Calculated properties

low-density a-InGaZnO₄ (ρ = 5.53 g/cm³), O atom (bonded to 1 In, 1 Ga and 1 Zn at 1.80 to 2.17 Å), defect-free quenched configuration #1; LAK on r2SCAN geometries (remark: such values missed their lab check; a learned potential made the glass); ¹⁷O quadrupolar coupling constant C_Q 5.10 MHz